Simulation summary

We ran HSE06 hybrid DFT on one Ni adatom on unsupported puckered single-layer SnSe (remark: the same atoms are lower as another defect; such sites, shapes and spins missed their lab check) and found that its height of the Ni atom above the sheet's outer atomic plane (charge +1) is 0.31 Å, its Bader charge of the Ni atom (charge +1) is 0.25 e, its net spin moment (charge 0) is 0.0 μB, its distance from the Ni atom to its nearest neighbour, Se (charge 0) is 2.27 Å, its height of the Ni atom above the sheet's outer atomic plane (charge 0) is 0.06 Å and its Bader charge of the Ni atom (charge 0) is -0.08 e.